DFT results

Calculations on monoclinic Mg3 S2 Se4 Zn3 (Cm) (uniaxial strain ∥ [010]: +1%) with r2SCAN yield a computed band gap of 2.60 eV.
Calculations on monoclinic Cu1 Nb1 O3 (C2/m) (+3% biaxial strain parallel to (100)) with PBEsol (remark: doubtful) yield a mean electronic relative permittivity of 6.252 and a long-wavelength refractive index (mean over directions) of 2.500.